| Crystal | Symmetry | System | Method | Remark | Result |
|---|---|---|---|---|---|
| FeSi-type ruthenium monosilicide | #198 | Cl(i) defect | hybrid DFT (HSE06) | a lower state may be missing; this method missed its lab check | highest stable charge 1 e; lowest stable charge 0.00 e |
| F adatom on hydroxylated monoclinic ZrO2(-111) with 4.5 bridging OH per nm² | - | surface coverage 0.75 /nm² | r2SCAN+rVV10 | not checked against measurements; a bond of the surface opens | adsorption energy (negative if bound) -2.95 eV; adsorption energy (against half a free F2 molecule) -2.09 eV |
| amorphous HfO2 with 6.7 OH/nm² | - | reaction O-H* + Mo(C6H6)2 → O-Mo(C6H6)(C6H6·H)*, cell footprint 1.19 nm² | rev-vdW-DF2//r2SCAN+rVV10 | r2SCAN+rVV10 missed its lab check on barriers; a lower path may exist; a structure isn't fully relaxed; one patch of a glass that a learned potential made | transition-state energy (relative to the separated reactants) 0.60 eV |
| H-covered Ge(111) | - | reaction Si2H6(g) + H* → SiH3* + SiH4(g) (exchange with a surface group; the molecule's Si atom gives one of its own H atoms to the leaving group, and takes the surface's) at a surface Ge atom, 1.25 nm² cell | ωB97M-V//r2SCAN+rVV10 | not checked against measurements | adsorption energy before reaction (negative if bound) -0.27 eV; reaction energy (from the separated reactants to the separated products) -0.49 eV; reaction energy (from the separated reactants to the adsorbed products, before desorption) -0.68 eV; desorption energy of the gaseous product 0.19 eV |
| gas-phase reaction Al(CH3)3 + CH3OH → Al(CH3O)(CH3)2 + CH4 | - | - | ωB97X-D3(BJ) | - | Al-O distance (new bond in the first product) 1.70 Å; Al-O Mayer bond order (new bond in the first product) 1.14; Hirshfeld charge on the Al in the first product 0.62 e; H-C distance (new bond in the second product) 1.10 Å; H-C Mayer bond order (new bond in the second product) 1.00 |
| amorphous sp²-bonded BN | - | reaction B-N + H2 → B-H + H-N of one molecule with one B-N bond, mean over 3 typical bonds | r2SCAN+rVV10 | barely checked against measurements; the glass is a bond-switching model; probably about 0.2 eV too low, to judge by coupled cluster on molecules; at some sites the attacked bond doesn't fully break | transition-state energy (relative to the free gas and the empty glass) 1.94 eV; activation barrier (from the molecule's lowest state beside the bond) 1.59 eV |
| IGZO (InGaZnO4) | #10 | V(Zn)–H(i) pair, cation-ordered structure, total magnetic moment 1 μB for q = 0 and 0 μB for q = -1 | DD-r2SCAN | one charge is never the lowest (negative U); from an extrapolated curve; such values missed their lab check | relaxation energy (charge 0, from the geometry of charge -1) 1.36 eV; Huang Rhys factor (charge 0, from the geometry of charge -1) 51 |
| W(110) (clean surface) | - | reaction HfCp(NMe2)3 → C11H22HfN3* + H* (by C-H scission; HfCp(NMe2)3 = (cyclopentadienyl)tris(dimethylamido)hafnium) at a full inhibitor layer of benzotriazole (bound by benzotriazole → C6H5N3*; 2.0 per nm²), less one molecule per cell,, 1.48 nm² slab cell, gas phase at 10 Pa | transition-state theory on rev-vdW-DF2//r2SCAN+rVV10 | not checked against measurements; assumes that the H is carried off; with estimated vibrations | log10 of the net rate per site in s⁻¹, ignoring competing reactions (150 °C) 0.7; log10 of the net rate per site in s⁻¹, ignoring competing reactions (250 °C) 2.9; log10 of the net rate per site in s⁻¹, ignoring competing reactions (350 °C) 1.9 |
| reaction TaCp(CO)2* → Ta(CO)2* + (Cp)* on Al-terminated Al3Ta(110) | - | - | RPBE//rev-vdW-DF2 | a much lower path may exist; DFT didn't follow the whole path | activation barrier from the adsorbed reactant 1.63 eV |
| amorphous Al2O3 (7.2 OH per nm²) with Ru(tmm)(CO)3 chemisorbed as O-Ru(CO)3(tmm·H)* via H transfer from O-H* to the tmm ligand | - | reaction Ru(CO)3(tmm·H)* + H2 → RuH(CO)3* + tmm·H2, 1.11 nm² slab cell, gas phase at 10 Pa | transition-state theory on HSE06-D3(BJ)//r2SCAN+rVV10 | not checked against measurements; one patch of a glass that a learned potential made; the precursor's own reaction is doubtful; the slab has a lower form | log10 of the rate constant of the reaction from the adsorbed state in s⁻¹ (250 °C) -1.4 |
| amorphous SiO2 with 4.1 OH per nm² | - | reaction O-H* + MoCp2H2 → O-MoH(C5H5)2* + H2 (MoCp2H2 = bis(cyclopentadienyl)dihydridomolybdenum) at a full inhibitor layer of bis(dimethylamino)dimethylsilane (bound by SiMe2(NMe2)2 + H* → SiC4H12N* + C2H7N; 2.1 per nm²), 1.45 nm² cell, gas at 10 Pa | transition-state theory on ωB97M-V//r2SCAN+rVV10 | not checked against measurements; one patch of a glass that a learned potential made; the separated products may be too high; the slab has a lower form; with estimated vibrations | Arrhenius activation energy of desorption of the gaseous product (250 °C) 0.16 eV; log10 of the rate constant of desorption of the gaseous product in s⁻¹ (250 °C) 10.8 |
| wurtzite GaN with Sr on 12.5% of the cation sites and Hf on 12.5% of the cation sites | - | stress-free, one quasi-random Ga36Sr6Hf6N48 cell, single domain | DFT-PBEsol | the same calculation in r2SCAN+rVV10 missed its lab check | piezoelectric constant d33 6.3 pm/V; piezoelectric constant d31 -3.0 pm/V; piezoelectric constant d15 -4.6 pm/V; piezoelectric constant d33,f of a clamped film (along c) 3.87 pm/V |